First-principles data

3C-gallium phosphide, substitutional Ge impurity at the P site, charge 0, spin 1/2, about C1 symmetry, nucleus: Ga with 3 P at 2.36 to 2.37 Å and 1 Ge at 2.38 Å, 2.38 Å from the atom with the most spin by r²SCAN on HSE06 geometries (remark: sensitive to the k-mesh) => Voronoi spin population of the atom 0.000 electrons
vacancy-compensated Sc-doped Pca2₁ HfO2, Sc on 6.25% of cation sites and vacancies on 1.56% of O sites, (111) film, +2% biaxial strain, one Hf30Sc2O63 SQS by HSE06 on r²SCAN+rVV10 geometries (remark: not checked against measurements) => calculated energy gap (counting any defect levels) 5.14 eV
the reaction Si2H6* → SiH3SiH2* + H* on Si-terminated CoSi2(111) precovered with 3.6 CO per nm², 1.12 nm² cell by harmonic transition-state theory on optB88-vdW//rev-vdW-DF2 (remark: the same calculation in rev-vdW-DF2 missed its lab check on clean surfaces' barriers; an adsorbed state may be short-lived) => log10 of the reverse reaction rate per site in s⁻¹ at unit coverages and 300 °C 3.8
bulk crystalline MgO (space group Fm-3m), etch reaction MgO(s) + 2 HCl(g) + 2 NMe3(g) → MgCl2(NMe3)2(g) + H2O(g) by ωB97M-V//r²SCAN+rVV10 (remark: only r2SCAN+rVV10 has a lab check's verdict) => overall ΔE per removed atom -1.20 eV
a-InGaZnO (In:Ga:Zn = 1:4:1), O atom (neighbours Ga at 1.84 Å (which has 4 O), Zn at 1.88 Å (4 O), Ga at 1.93 Å (5 O)), melt-quench model no. 4, without defects by LAK ΔSCF on r²SCAN geometries (remark: not checked against measurements; a learned potential made the glass) => O 1s BE shift vs. mean O BE of the defect-free film -0.15 eV
SiO2/Si0.25Ge0.75(001) stack (unstrained substrate), O atom (bonded to 2 Si at 1.62 to 1.67 Å with an angle of 119°; 3.1 Å from the defect's centre; 0.4 Å into the amorphous SiO2 from the interface) at a Ge dangling bond (backed by two Si and one Ge) (charge 0; spin moment 1 μB; 1.4 Å into the Si0.25Ge0.75 from the interface) in a stack by r²SCAN ΔSCF on HSE06 geometries (remark: atoms' shifts narrowly missed their lab check; one small model of the interface; the alloy is an ordered stand-in; the mean of any spin-split line) => E_B − ⟨E_B⟩ for O 1s (average taken inside the amorphous SiO2 without the defect) -1.39 eV
amorphous In-Zn mixed oxide with a molar In-to-Zn ratio of 1:1, O atom (bonded to 4 Zn; 2.85 Å from the defect) at interstitial H (charge -1; as H on metal; nearest metals Zn at 1.6 Å, Zn at 1.7 Å, In at 3.3 Å, Zn at 3.5 Å and In at 3.6 Å) by r2SCAN (remark: not checked against measurements; a learned potential made the glass; usually not the lowest form at this charge; without the cell's charged background, about 0.2 eV higher per unit of positive charge; with the core hole its sign may differ) => initial-state O 1s core-level binding energy shift relative to the O average in the defect-free film -0.42 eV, initial-state chemical shift of the O 1s XPS binding energy from the same atom's defect-free value -0.41 eV
cyclo[C(CO)CCHCHCH]* → cyclo[CCCHCHCH]* + CO* on the Pt(111) surface by r²SCAN+rVV10//rev-vdW-DF2 (remark: not checked against measurements) => ΔE_rxn (species adsorbed separately) 0.04 eV
amorphous Ga-Zn mixed oxide with a molar Ga-to-Zn ratio of 2:1, O atom (bonded to 3 Ga; 3.10 Å from the defect) at an O vacancy (charge +2; the missing O was bonded to 2 Ga and 2 Zn; nearest metals Ga at 2.1 Å, Ga at 2.3 Å, Zn at 2.4 Å, Zn at 2.7 Å and Ga at 3.6 Å) by LAK on r²SCAN geometries (remark: such values missed their lab check; a learned potential made the glass; the sign means little, as η is near 1) => ¹⁷O quadrupole coupling C_Q (eQV_zz/h) 3.73 MHz
GaAlAs2 (P-4m2) with C on 6.25% of the As sites (1.4×10²¹ cm⁻³), ordered alloy, periodic array of neutral dopants, at the undoped r2SCAN lattice, no spin-orbit coupling by TASK on r²SCAN geometries (remark: not checked against measurements) => rigid-band Fermi energy measured downward from the valence band edge of the dopant-free host at matched hole density 0.296 eV, rigid-band density of states at the Fermi level of the undoped host at the same hole concentration 7.4e+21 per eV per cm³
a-InGaZnO (In:Ga:Zn = 1:3:6), O atom (bonded to 1 Ga and 2 Zn; 3.61 Å from the defect) at an O vacancy holding one H (charge +1; as H on metal; the missing O was bonded to 2 Ga and 1 Zn; nearest metals Ga at 1.8 Å, Ga at 1.8 Å, Zn at 2.6 Å, Zn at 3.2 Å and Ga at 3.4 Å) by HSE06 on r²SCAN geometries (remark: such values missed their lab check; a learned potential made the glass) => ¹⁷O quadrupole coupling C_Q (eQV_zz/h) 4.48 MHz
zinc sulfide (ZnS) (space group F-43m, no. 216), S-site O at a perfect (undissociated) screw dislocation, Burgers vector 1/2⟨110⟩, line along ⟨110⟩, core structure: shuffle set, in the middle of a six-membered ring, one defect per 15.2 Å of line by r2SCAN => distance between O and its closest neighboring atom at the core, charge 0 1.84 angstrom, net atomic charge of O at the dislocation core from Löwdin population analysis, charge state 0 -1.27 e, separation between the most favourable binding site and the centre of the dislocation core in charge state 0 1.9 angstrom, Voronoi excess volume, before segregation, of its most favourable core site at charge 0 0.5 %
cubic yttrium oxide (space group Ia-3, no. 206), substitutional Ge impurity at the Y site complexed with an interstitial H atom, charge 0, on the Y site with 6 O at 2.28 Å, atom: O with 3 Y at 2.14 to 2.25 Å, 2.7 Å from the defect by r²SCAN ΔSCF (remark: such values missed their lab check) => change in oxygen 1s binding energy from its perfect-crystal value -0.69 eV, initial-state O 1s binding-energy shift with respect to the pristine crystal -0.55 eV, final-state relaxation contribution to the O 1s BE shift from the perfect-lattice value -0.14 eV
ZrC (space group Fm-3m), dissolved Ni, rich limits set by the pure elements or spontaneous vacancies, ignoring other compounds by optB86b-vdW on r²SCAN geometries (remark: the same calculation in r2SCAN missed its lab check) => equilibrium E_a for C-vacancy-assisted diffusion from the ground-state site, Zr-rich 2.57 eV, equilibrium activation energy Q for diffusion via C vacancies in the C-rich limit, measured from its lowest-energy site 3.76 eV
reaction Ru(EtCp)(dmpd)* + O* → Ru(cyclo[C(CH2CH3)CCHCHCH])(dmpd)* + OH* on Ru(10-15) precovered with 5.9 O per nm², 1.69 nm² cell, dmpd: 2,4-dimethylpentadienyl by optB88-vdW//rev-vdW-DF2 (remark: the same calculation in rev-vdW-DF2 missed its lab check on clean surfaces' barriers; the barrier may be far too high, as the path may not begin at the reactant's lowest pose; the layer rearranges into a higher form than its reference, and a lower one may exist; the search may have missed a lower arrangement of the layer; the clean surface was searched harder than the layer; the clean surface's cell may differ in width; it binds differently on the clean surface) => TS energy shift, covered minus clean surface, gas-referenced 1.96 eV
reaction NiCp2* → Ni(cyclo[CCHCHCHCH])(Cp)* + H* on Ni-terminated δ-Ni2Si(100) (axes b < a < c) by harmonic transition-state theory on optB88-vdW//rev-vdW-DF2 (remark: the same calculation in rev-vdW-DF2 missed its lab check on barriers; an adsorbate's ring lies on the surface, and has nearly left its metal) => log10 of the reverse reaction rate per site in s⁻¹ at unit coverages and 300 °C -13.8
clean Ge(001)-2x1, reaction SnH4(g) → SnH3* + H* (dissociative adsorption; SnH3 goes to the Ge atom and H to the Sn atom) at neighbouring atoms of two dimers in one row (bare Ge and bare Sn), 2.56 nm² supercell by rev-vdW-DF2//r²SCAN+rVV10 (remark: r2SCAN+rVV10 missed its lab check on barriers; a barrierless path may exist; a lower path may exist; may be too high, as neighbouring dimers tilt alike at a saddle) => E_a from the adsorbed state 0.76 eV, energy of the transition state above the separated reactants 0.36 eV, E_a,rev 0.29 eV
monoclinic ZrO2 (space group P21/c), As on O's site, on the O site with 3 Zr neighbours at a mean 2.09 Å, net spin 0 μB at charge +1 and 1 μB at charge 0, in a metastable form at charge +1 by DD-r²SCAN (remark: it has rearranged away from the named sites; a lower electronic state was found; one charge is never the lowest (negative U); such values missed their lab check) => E_rel (q = +1, from the q = 0 geometry) 1.83 eV, Huang–Rhys factor on the q = +1 potential energy surface, starting from the q = 0 structure 47, effective vibrational energy ħΩ of the charge +1 state along the +1/0 configuration coordinate 36 meV, E_rel (q = 0, from the q = +1 geometry) 1.60 eV, Huang–Rhys factor on the q = 0 potential energy surface, starting from the q = +1 structure 63, effective vibrational energy ħΩ of the charge 0 state along the +1/0 configuration coordinate 22 meV
aqueous-phase reaction between HF and SiF3(AsH2) forming SiF4 and AsH3, pure water as a continuum only, non-dissociated solutes at 1 mol/L by ωB97M-V/C-PCM//B3LYP-D4 (remark: checked against only a few measurements) => ΔG of reaction (25 °C) -100.5 kJ/mol
short-circuited metal-insulator-metal stack (metal: Pt(111), insulator: wurtzite Al0.67Sc0.33N(0001)), 8-cation-plane film, zigzag-chain ordered alloy, fcc Pt electrodes strained in-plane to match the film, sharp interfaces, single domain, Al monolayer in place of the interfacial Pt plane of the top electrode, P directed toward the top interface by PBEsol on r²SCAN+rVV10 geometries (remark: not checked against measurements; an electrode reconstructed) => n-type barrier-height shift at the top interface compared with the unmodified one -0.79 eV
TS3 (aq.) of OH⁻/N(CH3)4⁺ etching of the Si-N bond in cluster Si(CH2SiH3)(OH)2-NHSiH3 modelling SiCN, 3 further explicit waters, etchant at 1 mol/L, its parts already together, associative path; at this point: Si-N breaks by ωB97M-V/SMD//B3LYP-D4 => WBI of the Si–N bond to the leaving group 0.19, IAO charge on the central Si atom 1.79 e, IAO atomic charge on the departing N atom -0.97 e
interstitial Ir atom in a-SiOₓ (x = 1.75), 0 charge state, average over supercells by PBEsol on r²SCAN geometries (remark: not checked against measurements; the glass is a bond-switching model) => diffusion barrier for 10 Å of travel starting at the global-minimum site 2.73 eV
amorphous In-Ga mixed oxide with a molar In-to-Ga ratio of 1:5, O atom (bonded to 1 In and 2 Ga at 1.85 to 2.48 Å), melt-quench model no. 6, without defects by LAK on r²SCAN geometries (remark: such values missed their lab check; a learned potential made the glass) => ¹⁷O quadrupole coupling C_Q (eQV_zz/h) 4.36 MHz
H3PO4-assisted H2O cleavage in water of the Si-O bond of the SiGe-oxide cluster model SiF3-OGe(OH)3, associative pathway, 3 additional explicit waters, etchant concentration 1 mol/L by PBE0-D3(BJ)/SMD//B3LYP-D4 (remark: this method missed its lab check) => ΔG_RC relative to isolated reactants (T = 25 °C) 15.3 kJ/mol
N dangling bond (backed by two Si) with added H near the interface of SiO2 on Si3N4 (model 2), at a depth of 2.9 Å in amorphous Si3N4 from interface 2 by HISS (remark: one site in one model; shallow levels aren't counted; a lower structure may be missing) => equilibrium charge state over the entire bandgap of amorphous Si3N4 0.00 e
defect complex of C_O and H near the interface of amorphous HfO2 on amorphous InGaZnO4, at a depth of 1.0 Å in amorphous InGaZnO4 from interface 2 by HSE06 (remark: one site in one model; the passivant doesn't stay bonded at the defect; this method missed its lab check) => isotropic C-13 hyperfine parameter of the atom with the largest spin population, charge +4 33.0 MHz
bixbyite indium oxide, substitutional Sn impurity at the In site complexed with an In monovacancy, at In sites with 6 O neighbors (average 2.18 Å) and 6 O neighbors (average 2.19 Å), spin moment 2 μB in the +2 charge state and 1 μB in the +1 charge state by r2SCAN (remark: one charge would lose its carrier to a band; the host also self-traps holes; such energies were too low in their lab check) => optical ionization energy (vertical) for hole detrapping from charge +2 0.56 eV
gas-phase abstraction Si(CH3)3(N(CH3)2) + NH2 → Si(CH3)3(N(CH2)(CH3)) + NH3 by CCSD(T)//ωB97X-D3(BJ) => ΔH_r(T = 298 K) -66.7 kJ/mol
rutile titanium dioxide (space group P42/mnm, no. 136), substitutional Ag impurity at the Ti site, charge 0, spin 1/2, about D2h symmetry, nucleus: Ti with 6 O at 1.92 to 2.02 Å, 2.97 Å from the atom with the most spin, mean of 2 alike by DD-PBE0 on HSE06 geometries (remark: this charge is never the stable one) => Voronoi spin population of the atom 0.010 electrons
amorphous In-Ga mixed oxide with a molar In-to-Ga ratio of 1:1, O atom (neighbours In at 2.04 Å (which has 5 O), In at 2.10 Å (6 O), In at 2.11 Å (6 O)), defect-free, melt-quenched sample 5, broadened by 1 eV, energy scale aligned to the experimental peak of ZnO by r²SCAN with a full core hole (remark: such values missed their lab check; a learned potential made the glass) => onset energy of the oxygen K-edge NEXAFS spectrum at the 0.25 Mb level 531.62 eV, O K-edge XAS centroid (528–548 eV) 538.35 eV, energy of the 1st of 3 peaks in the oxygen K-edge X-ray absorption spectrum 533.2 eV, energy of the 2nd of 3 maxima in the oxygen K-edge X-ray absorption spectrum 538.0 eV, energy position of peak 3 of 3 in the O K-edge absorption spectrum 546.2 eV
solid C3H9B3Cl9N3Si3 (SMILES Cl[Si](Cl)(Cl)CB1NB(C[Si](Cl)(Cl)Cl)NB(C[Si](Cl)(Cl)Cl)N1), 2 formula units per primitive cell of the R3c molecular crystal by rev-vdW-DF2 (remark: this method missed its lab check on differences between like compounds; probably too high, as the crystal has no thermal expansion or disorder) => entropy change from crystal to vapour at 298 K and a pressure of 1 bar 261 J/(mol K)
amorphous SiOCN with 11 at.% H (Si40O40N18C10H14 model), reaction Si-C + H2S → Si-SH + H-C of one molecule with one Si-C bond, reacting bond 1.98 Å, picked for a low TS and a low product, attacked Si CN = 2 O + 1 N + 1 C, leaving C CN = 2 H + 2 Si, angles to the bond 97°/109°/140° by PBE0-D3(BJ) on r²SCAN+rVV10 geometries (remark: the glass is a bond-switching model) => calculated gamma-point energy gap of the simulation cell before exposure to the molecule 6.46 eV, calculated HOMO–LUMO gap of the reactant-complex cell at Γ 6.36 eV, calculated supercell bandgap at the Γ point in the transition state 5.18 eV, calculated zone-center band gap of the reacted supercell 6.55 eV